Simulation summary

[r2SCAN+rVV10] CaFeC (calcium iron carbide) (P4/nmm): nearest-neighbour bond length d(Fe–C) = 1.93 Å, nearest-neighbour bond length d(Ca–C) = 2.87 Å
[r2SCAN] Ca3Zn2Si4 (calcium zinc silicide) (C2/m): elastic tensor component C11 = 108 GPa, elastic tensor component C12 = 35.5 GPa, elastic tensor component C13 = 37.2 GPa, elastic tensor component C22 = 150 GPa, elastic tensor component C23 = 41.6 GPa, elastic tensor component C33 = 130 GPa
[r2SCAN] LaNi4Zn8 (I4/mmm): interband contribution to ε2 at 3 eV = 15, interband contribution to ε2 at 5 eV = 7.1
[r2SCAN] Heusler Au2InYb: ΔEf = -0.71 eV atom⁻¹
[r2SCAN+rVV10] Rb3CePu3S8 (rubidium cerium plutonium sulfide) (R-3m): ħω_p = 0.24 eV, root-mean-square Fermi velocity = 0.22 ×10⁵ m/s, ρ0 × λ = 266 ×10⁻¹⁶ Ω m², smallest principal plasma frequency = 0.05 eV, largest principal plasma frequency = 0.29 eV, figure of merit ρλ along the optimal transport axis = 184 ×10⁻¹⁶ Ω m²
[r2SCAN] CoPt2Al4 intermetallic (R-3m) (remark: metallic, and in good metals electrons carry most of the heat): B/G ratio = 1.81, longitudinal wave speed cL = 5.51 km/s, transverse sound velocity = 3.10 km/s, mean sound velocity vm = 3.45 km/s, T_Debye = 420 K, minimum lattice thermal conductivity = 1.1 W/m·K
[r2SCAN] TiNiSi-type MnNiSi: Mn 3d contribution to N(EF) in states per eV per Mn atom = 0.33, Ni 3d contribution to N(EF) in states per eV per Ni atom = 0.17, Si 3p contribution to N(EF) in states per eV per Si atom = 0.15
[r2SCAN shifted to the HSE06 gap + spin-orbit coupling] Li2ScNpO6 (lithium scandium neptunium oxide) (R3): refractive index n (λ → ∞) = 2.18, high-frequency dielectric constant ε∞ = 4.73, 589 nm refractive index = 2.29, birefringence Δn at long wavelengths = 0.003, double refraction for 589 nm light = 0.008, direct absorption edge (α = 1 μm⁻¹) = 2.71 eV
[r2SCAN] Ag6RuF12 (silver ruthenium fluoride) (R-3): first-order pressure coefficient of the electronic gap = 2.2 meV/GPa, calculated change in band gap per unit volumetric strain = -0.11 eV, calculated V(∂Eg^dir/∂V) = -0.21 eV, logarithmic volume derivative of the magnetic moment = 0.39, K = 48.9 GPa
[r2SCAN] Ir2Ge5 (C2/c): volume-normalised absorption cross-section of a small spherical particle in water over 400–700 nm = 11 μm²/μm³, volume-normalised absorption cross-section of a small spherical particle in water over 700–1350 nm = 6.3 μm²/μm³
[r2SCAN] ordered BaCu3Ga0.5Al0.5 (R-3m): ΔEf = -0.10 eV atom⁻¹
[r2SCAN] CsLaO12P4 (P21): elastic tensor component C46 = 4.3 GPa
[r2SCAN] Fe2Rh (Cmmm): maximum ρλ over the transport axes = 21.5 ×10⁻¹⁶ Ω m², current spin polarisation P = 86 %
[r2SCAN] NbAgZn6 intermetallic (P4/mmm): volume-normalised absorption cross-section of a small spherical particle in water over 400–700 nm = 12 μm²/μm³, volume-normalised absorption cross-section of a small spherical particle in water over 700–1350 nm = 5.8 μm²/μm³
[r2SCAN] ordered Mg0.5Zn0.5Ni2 (F-43m): G = 67.2 GPa, elastic modulus = 176 GPa, Poisson ratio = 0.31, density ρ = 7.35 g/cc, K = 156 GPa, AU = 0.18
[r2SCAN+rVV10] CaCuScTe3 (calcium copper scandium telluride) (C2/m): calculated Eg^dir = 0.46 eV, calculated Eg^SOC = 0.21 eV